| Formula | Space group | System | Theory | Remark | Result |
|---|---|---|---|---|---|
| pair of neutral Fe and Sr atoms in vacuum | - | zero of energy at infinitely separated atoms, lowest electronic state obtained | scalar-relativistic ωB97M-V | not checked against measurements | interaction energy at a separation of 0.6 Å 907.3 eV; interaction energy at a separation of 0.7 Å 530.3 eV; interaction energy at a separation of 0.8 Å 302.0 eV; interaction energy at a separation of 0.9 Å 175.6 eV; interaction energy at a separation of 1 Å 105.6 eV; interaction energy at a separation of 1.1 Å 65.17 eV |
| gas-phase reaction SeH(OSiMe3) → Se + SiMe3(OH) | - | - | PBE0-D3(BJ) | not checked against measurements; the products need a change of spin | HTS − H_reactants at 298 K, single step 167.3 kJ mol⁻¹; entropy change from reactants to transition state at 298 K and 1 bar, one step -4 J/(mol K) |
| fluorine-doped silicate glass (SiOF) with 7 at% F (Si36F8O68 supercell) | - | reaction Si-F + HBr → Si-Br + HF of one molecule with one Si-F bond, one site selected as typical, initial bond length 1.57 Å, attacked Si linked to 1 F and 3 O, leaving-group F to 1 Si | rev-vdW-DF2 on r²SCAN+rVV10 geometries | barely checked against measurements; the glass is a bond-switching model; probably about 0.2 eV too low, to judge by coupled cluster on molecules | energy of the transition state with respect to the separated reactants (free molecule and glass) 1.60 eV; activation energy relative to the molecule's lowest-energy state next to the bond 1.96 eV |
| amorphous SiO2 with 4.1×10¹⁴ OH/cm² | - | reaction [C4H10O3P]* + Ru(tmm)(CO)3 → [C4H10O3P]Ru(tmm)(CO)2* + CO (Ru(tmm)(CO)3 = tricarbonyl(trimethylenemethane)ruthenium) at a full inhibitor layer of butylphosphonic acid (bound by BuPO3H2 + OH* → PC4H10O3* + H2O; 3.4 per nm²), less one molecule per cell,, 1.45 nm² periodic slab model | r²SCAN+rVV10 | an unconfirmed saddle; one patch of a glass that a learned potential made; the slab has a lower form | Bader charge on the reacting O atom in the transition state -1.53 e; Bader charge on the reacting Ru atom in the transition state 0.89 e; Bader charge on the reacting C atom in the transition state 1.13 e |
| aniline adsorbed on GaN(0001), with OH on three in four of the top Ga atoms and H2O on the rest | - | coverage 0.95 per nm², intact | r²SCAN+rVV10 | the slab has an unscreened polarization field; the surface is metastable, as it has a lower form; at best metastable, as a reacted form is lower in r2SCAN+rVV10 | Q_Bader(adsorbate), net 0.06 e; vacuum-level change caused by the adsorbate -0.31 eV |
| process SiF3Cl(g) + e⁻ → SiF2Cl(g) + F⁺(g) + 2e⁻ | - | - | PBE0-D3(BJ)//ωB97X-D3(BJ) | not checked against measurements | 0 K thermochemical threshold energy 24.05 eV |
| gas-phase dissociative ionization e⁻ + InMe(AsH3) → In(AsH3) + CH3⁺ + 2 e⁻ | - | - | B2GP-PLYP-D3(BJ)//ωB97X-D3(BJ) | not checked against measurements | 0 K thermochemical threshold energy 12.01 eV |
| Ge (germanium) | - | substitutional Al (AlGe), q = -1, n_def = 1 × 10²⁰ cm⁻³, no scattering by free carriers | HSE06 (partly with r²SCAN force constants) + T-matrix and Boltzmann transport | the same calculation in r2SCAN missed its lab check on dopants that give free carriers | lattice thermal conductivity κL at 300 K for a boundary mean free path of 20 nm 8.09 W m⁻¹ K⁻¹; lattice thermal conductivity κL at 300 K for a boundary mean free path of 100 nm 17.4 W m⁻¹ K⁻¹; lattice thermal conductivity κL at 300 K for a boundary mean free path of 1000 nm 32.1 W m⁻¹ K⁻¹ |
| amorphous In2O3 | - | In atom (bonded to 6 O; 3.95 Å from the defect) at an O vacancy (charge 0; the missing O was bonded to 3 In; nearest metals In at 1.9 Å, In at 2.4 Å, In at 3.1 Å, In at 3.7 Å and In at 3.8 Å) | HSE06 on r²SCAN geometries | such values missed their lab check, which had only other elements; a learned potential made the glass; the structure isn't a minimum in HSE06; it may ionize in a larger cell; includes a lasting rearrangement of the glass | nuclear quadrupole interaction constant C_Q(¹¹⁵In) -340 MHz |
| the gas-phase dissociation GeF4(NHMe2) → GeF4 + HNMe2 | - | - | B2GP-PLYP-D3(BJ)//ωB97X-D3(BJ) | not checked against measurements | bond dissociation energy (BDE) at 0 K 0.99 eV |
| 4H-SiC(000-1) with bilayer-height steps and H termination away from the reaction site | - | reaction H(g) + Cl* → HCl(g) (abstraction by a radical) at a surface Si atom at a step's edge, neighbouring Si atom carrying H, lateral cell area 2.62 nm² | HSE06-D3(BJ)//r²SCAN+rVV10 | not checked against measurements | adsorption energy prior to reaction, negative for binding -0.05 eV; reaction energy ΔE, separated reactants → separated products 0.39 eV; reaction energy ΔE, separated reactants → adsorbed products (before desorption) 0.18 eV; product desorption energy 0.21 eV |
| interstitially incorporated Rh in amorphous InGaZnO4 | - | EF = Eg/2 above the VBM | HSE06 on r²SCAN geometries | not checked against measurements; a learned potential made the glass | most stable charge state 3 e |
| 2H-MoSe2:Nb (P63/mmc, [Nb] = 3.2×10²⁰ cm⁻³, 2% of Mo sites) | - | non-SOC calculation, bulk layered phase, ordered array of charge-neutral dopants, undoped lattice constants from r2SCAN+rVV10 | LAK on r²SCAN+rVV10 geometries | the same calculation in HSE06 missed its lab check | hole optical mass from rigid-band filling of the pure host to the same carrier concentration 0.944 m_0; unscreened ħω_p (undoped host, rigid bands, same hole concentration) 0.687 eV |
| NiB (nickel monoboride) | Cmcm, orthorhombic | r2SCAN-optimized geometry with lattice parameters a < c < b | HSE06 | - | ballistic conductance per unit area across the (111) plane 0.684 ×10¹⁵ S/m² |
| O-site N with added H close to the a-HfO2/a-In3GaZn2O8 interface | - | 6.4 Å from interface 1 on the amorphous In3GaZn2O8 side | HSE06 | one site in one model; the passivant doesn't stay bonded at the defect; this method missed its lab check | a_iso (14N, atom with the most spin, q = +4) 22.7 MHz |
| amorphous HfO2 with 6.7 OH per nm² | - | reaction Hf(NMe2)4 → HfC8H24N4(H)* (in which the surface's O-H bond parts, with what it took from the surface in brackets; Hf(NMe2)4 = tetrakis(dimethylamido)hafnium) at a full inhibitor layer of hexamethyldisilazane (bound by SiMe3(NHSiMe3) + H* → SiC3H9* + SiC3H11N; 2.5 per nm²), less one molecule per cell,, 1.19 nm² cell, gas at 10 Pa | transition-state theory on optB88-vdW//r²SCAN+rVV10 | not checked against measurements; one patch of a glass that a learned potential made; with estimated vibrations | decadic logarithm of the rate coefficient in s⁻¹ for reaction out of the adsorbed state at 250 °C 8.0 |